DFT results

the 180° domain wall on (11-20) in R3c LiNbO₃ (Y wall, (0001) biaxial strain ε = +2%) was studied in r²SCAN, where its wall width 2ξ of a tanh profile equals 2.6 Å. Within GGA-PBEsol, the 180° domain wall on (110) in tetragonal PbTiO3 (remark: the same calculation in r2SCAN+rVV10 missed its lab check) is found to have a wall width 2ξ of a tanh profile of 2.5 Å.